[CHGNet 0.3.0 (machine-learned potential)] Cu₂GeO₄ (space group Fddd), +2% biaxial strain in the (110) plane, other dimensions held: energy difference ΔE with respect to the unstrained lattice = 3.775 meV per atom, mean in-plane normal stress in the tension-positive convention = 2.691 GPa
[PBEsol] BaSe₂Te (space group P4mm), -1% biaxial strain in the (001) plane: energy difference ΔE with respect to the unstrained lattice = 2.823 meV per atom, mean in-plane normal stress in the tension-positive convention = -1.518 GPa
[Tersoff (force field)] ordered Ge₀.₂₅Si₀.₇₅ (space group P-6m2), -2% biaxial strain in the (0001) plane: energy difference ΔE with respect to the unstrained lattice = 11.01 meV per atom, mean in-plane normal stress in the tension-positive convention = -4.371 GPa
[r2SCAN] orthorhombic Ba₂In₂O₅, -1.2% uniaxial strain along [100]: energy difference ΔE with respect to the unstrained lattice = 0.686 meV per atom, σ_uniaxial (tensile > 0) = -1.085 GPa
[PET-MAD-S 1.6 (machine-learned potential)] Al₂RuTi (space group F-43m), +2.4% biaxial strain in the (001) plane, other dimensions held: energy difference ΔE with respect to the unstrained lattice = 17.14 meV per atom, mean in-plane normal stress in the tension-positive convention = 7.724 GPa
[PET-OMat-S+D3(BJ) (machine-learned potential)] MgZnO2 (space group P-6m2), +2% biaxial strain in the (10-10) plane: energy difference ΔE with respect to the unstrained lattice = 4.500 meV per atom, mean in-plane normal stress in the tension-positive convention = 3.142 GPa
[rVV10] YHBrI (space group P63mc), -2% uniaxial strain along [0001]: energy difference ΔE with respect to the unstrained lattice = 1.176 meV per atom, σ_uniaxial (tensile > 0) = -0.796 GPa
[r2SCAN] O₂TeY₂ (space group I4/mmm), +0.8% biaxial strain in the (110) plane: energy difference ΔE with respect to the unstrained lattice = 1.204 meV per atom, mean in-plane normal stress in the tension-positive convention = 1.380 GPa